compound	space group	system	functional	E_surf [J/m2]
nickel vanadium selenide NiV2Se4	C2/m	(20-1)-oriented surface	r2SCAN+rVV10	0.57